crystal; symmetry; system; functional; remark; result
interstitial fluorine in low-density amorphous InGaZnO4 (5.24 g/cm³); -; charge -1, as a fluoride ion, with F bonded to Zn at 1.96 Å, Zn at 1.98 Å; r²SCAN; a learned potential made the glass; "highest local vibrational mode frequency of the defect (harmonic, frozen host) 448 1/cm; AIM charge q(F) of that atom -0.80 e"
MoPt2-type VNi2; -; -; r2SCAN + spin-orbit coupling; not checked against measurements; "A_FS (sum of spin-up and spin-down) 44.7 Å⁻²; mean Fermi velocity v_F 4.09 ×10⁵ m/s; g(E_F), electronic density of states per atom at the Fermi level 0.824 states/(eV atom)"
*CCCHO + *O → *CCCO + *OH on Rh(211); -; -; harmonic transition-state theory on optB88-vdW//rev-vdW-DF2; the same calculation in rev-vdW-DF2 missed its lab check on barriers; "log10 of the forward rate coefficient in s⁻¹ per surface site at 200 °C, for unit coverages of the reactants 1.2; log10 of the forward rate coefficient in s⁻¹ per surface site at 300 °C, for unit coverages of the reactants 3.3; log10 of the forward rate coefficient in s⁻¹ per surface site at 400 °C, for unit coverages of the reactants 4.7; lg(k_rev/s⁻¹) at 300 °C, site-normalised, unit coverages -1.7"
(101)-oriented alpha-cristobalite SiO2 with 4.9 Q3 Si-OH surface sites per nm²; -; "band of the C-C stretch of CH bonded to two C (mixed with the bend of CH bonded to two C; the highest in wavenumber of 4 such; 2 modes per cell) at the reacting site after the step O-H* + SiPh(OMe)3 → O-SiPh(OMe)2* + MeOH, 1.6 nm² cell"; rev-vdW-DF2; "not checked against measurements; the product may have lower forms"; IR intensity per cell with the field normal to the surface 3.0 km/mol
free sheet of graphene; -; one impact of a neutral 35 eV Ar atom, incident along the normal, on a line that passes 1.10 Å from C at the top and 1.11 Å from C at the top, slab at 0 K, depths below the host's highest atom, negative above it; r2SCAN molecular dynamics; one trajectory, not a mean; "PE gain (t = 62.1 fs) 18.08 eV; PE gain (t = 86.9 fs) 16.40 eV; PE gain (t = 110.3 fs) 14.48 eV; PE gain (t = 151 fs) 15.27 eV"
clean platinum (111) surface; -; "reaction [C5H6O2]H* + MoCl5 → [C5H6O2]MoCl4* + HCl at a full inhibitor layer of acetylacetone (enol) (bound by Hacac → C5H7O2* + ½ H2; 2.4 per nm²), 1.67 nm² cell"; r2SCAN+rVV10; -; "transition-state H–Cl distance (reacting atoms) 1.36 Å; transition-state Mo–O distance (reacting atoms) 2.50 Å; transition-state O–H distance (reacting atoms) 1.64 Å; transition-state Mo–Cl distance (reacting atoms) 2.69 Å"
polar o-Hf0.5Zr0.5O2 with 6.25% of the cations replaced by Ce; -; (111) film at +2% biaxial strain, one quasi-random Hf15Zr15Ce2O64 cell, single domain, axis 1 the long one and 3 along the polarization as counted from fluorite; PBEsol; not checked against measurements; "second-order elastic constant C11 294 GPa; second-order elastic constant C22 361 GPa; second-order elastic constant C33 356 GPa; second-order elastic constant C23 115 GPa; second-order elastic constant C13 85 GPa; second-order elastic constant C12 110 GPa"
the gas-phase reaction IrH(PF3)4 → Ir(PF3)4 + H; -; -; a collision-limit estimate on PBE0-D3(BJ) with Lindemann falloff; not checked against measurements; log₁₀ k_ub (s⁻¹), upper bound at T = 300 °C and p(N2) = 100 Pa -12.7
beta-Ga2O3; C2/m, monoclinic; Co-for-Ga substitution (CoGa), charge -1, spin 3/2, on the Ga site with 6 O at a mean 2.00 Å, about Cs symmetry, nucleus: Ga with 4 O at 1.84 Å, 3.26 Å from the atom with the most spin; DD-PBE0 on HSE06 geometries; the isotropic part lacks core polarization; "⁶⁹Ga isotropic hyperfine coupling 2.63 MHz; anisotropic part (A∥ − a_iso)/2 of the ⁶⁹Ga hyperfine interaction 0.47 MHz"
single C-for-Mo substitution in the uppermost atomic plane of Mo(100); -; C relaxes off the site; BEEF-vdW on rescaled rev-vdW-DF2 geometries; "the same calculation in rev-vdW-DF2 missed its lab check on pure metals; metastable, as the impurity lies lower away from the site"; "substitution energy of C for Mo (C referenced to gas-phase CH4 minus 2 H2, Mo to solid Mo) 1.01 eV; segregation energy relative to the equivalent site 4.6 Å below the surface (negative if this site is favored) -2.86 eV"
amorphous In-Ga-Zn-O (In:Ga:Zn = 1:1:2); -; "In atom (bonded to 6 O; 3.97 Å from the defect) at an O vacancy (charge +2; the missing O was bonded to 2 Ga and 1 Zn; nearest metals Ga at 2.1 Å, Zn at 2.4 Å, Zn at 3.1 Å, Ga at 3.2 Å and Zn at 3.5 Å)"; HSE06 on r2SCAN geometries; "such values missed their lab check, which had only other elements; a learned potential made the glass"; ¹¹⁵In quadrupolar coupling constant C_Q -329 MHz
gas-phase reaction TaF4(NEtMe) → TaF3(NEtMe) + F; -; -; PBE0-D3(BJ); -; "Ta-F internuclear distance to the outgoing ligand in the undissociated reactant 1.888 Å; total Wiberg-Mayer bond order to the dissociating ligand 0.77; relaxed force constant of the bond that breaks 398 N/m; sum of Bader atomic charges over the leaving ligand in the reactant -0.69 e; vertical electronic dissociation energy (unrelaxed fragments) 667 kJ/mol"
Bi-doped 3C-SiC (F-43m) with 3.12% of the Si sites substituted (1.5×10²¹ cm⁻³); -; periodic array of neutral dopants, at the undoped r2SCAN lattice, no spin-orbit coupling; LAK on r2SCAN geometries; not checked against measurements; "VBM shift upon doping, with host-core alignment -0.051 eV; spectral weight P_Km(k) of the valence band edge state 96 %; Bi character of the VBM 1.9 %; doping-induced conduction band edge shift (aligned at the host cores) -0.079 eV; spectral weight P_Km(k) of the conduction band edge state 97 %; bismuth character of the conduction band edge 5.2 %"
palladium film strained to the in-plane lattice constant of bare cubic TaN(100); -; -; PBEsol; "the same calculation in r2SCAN+rVV10 missed its lab check on wetting; a layer relaxed to another structure in this method; includes a change of the substrate itself; a form with a torn or sheared substrate is lower; a soft, vacancy-free slab, unlike the real crystal; the slab's layers can slide, which moves energies by 0.2 eV"; differential formation energy per atom of monolayer 3 (reference: unstrained bulk metal) 0.14 eV
amorphous In-Ga-Zn-O (In:Ga:Zn = 1:4:1); -; "O atom (bonded to 1 In, 2 Ga and 1 Zn; 3.27 Å from the defect) at an O vacancy (charge +2; the missing O was bonded to 1 In and 2 Ga; nearest metals Ga at 1.7 Å, Ga at 2.1 Å, In at 2.8 Å, Zn at 3.0 Å and Ga at 3.4 Å)"; r²SCAN; "such values missed their lab check; a learned potential made the glass; the sign means little, as η is near 1"; "¹⁷O quadrupole coupling constant (C_Q) -2.37 MHz; asymmetry parameter of the nuclear quadrupole interaction 0.96"
the aqueous cleavage of the B-O bond of [B(OH)3-OSiH3]⁻ (a cluster model of borosilicate glass) by water; -; 3 further explicit waters, in pure water, dissociative path; ωB97M-V/SMD//B3LYP-D4; this method missed its lab check; "electronic part (gas phase) of the Gibbs activation barrier at 25 °C -63.3 kJ/mol; continuum solvation contribution to the Gibbs energy of activation at 25 °C 57.8 kJ/mol; ΔZPE‡ at 25 °C 5.6 kJ/mol; thermal correction to ΔH‡ at 25 °C (ZPE not included) -1.5 kJ/mol; activation entropy term −TΔS‡ at 25 °C 43.1 kJ/mol"